DFT results

compound	space group	case	functional	result
MoSi2-type Au2Al	I4/mmm	-0.5% biaxial strain in the (001) plane	WC	near-Fermi-level density of states (DOS, window half-width ≈ 0.2 eV) 0.234 states/eV per atom; average vF 11.61 10⁵ m/s
AuGaSSe	P63mc, hexagonal	fixed InGaSSe cell	r2SCAN+D3(BJ)-ATM	near-Fermi-level density of states (DOS, window half-width ≈ 0.2 eV) 0.603 states/eV per atom
NbWIrCu	Pmm2, orthorhombic	-	r2SCAN+SOC	near-Fermi-level density of states (DOS, window half-width ≈ 0.2 eV) 0.587 states/eV per atom; average vF 4.330 10⁵ m/s
VAu4	I4/mmm, tetragonal	under biaxial strain of -1.5% in the (001) plane	rSCAN	near-Fermi-level density of states (DOS, window half-width ≈ 0.2 eV) 0.608 states/eV per atom
Sc3HfAl2C2	P3m1	on the lattice of Sc3HfSn2C2	LAK	near-Fermi-level density of states (DOS, window half-width ≈ 0.2 eV) 0.435 states/eV per atom
CaScTaPt2	I-4m2, tetragonal	-	WC	near-Fermi-level density of states (DOS, window half-width ≈ 0.2 eV) 0.566 states/eV per atom
In3B2NP4	R3m, rhombohedral	-	hybrid DFT (HSE06)	near-Fermi-level density of states (DOS, window half-width ≈ 0.2 eV) 0.034 states/eV per atom
Ti4PtLi	P4/mmm, tetragonal	-	rev-vdW-DF2	near-Fermi-level density of states (DOS, window half-width ≈ 0.2 eV) 0.578 states/eV per atom